DFT results

Crystal	Space group	System	Functional	Result
interstitial H at the Σ9 (221)[1-10] symmetric tilt grain boundary in fluorite CoSi2	-	2.36 solute atoms per nm²	DFT-r2SCAN	minimum H-Co distance 1.63 Å; minimum H-Si distance 1.94 Å; Q_Bader of solute H -0.26 e; change in grain boundary normal expansion with respect to the clean boundary 0.02 Å
cubic Co	Fm-3m, #225	interstitial H atom, ferromagnetic, most stable site, H next to 6 Co	RPBE	minimum H-Co distance 1.82 Å; distance from H to the nearest ideal Co lattice site 1.78 Å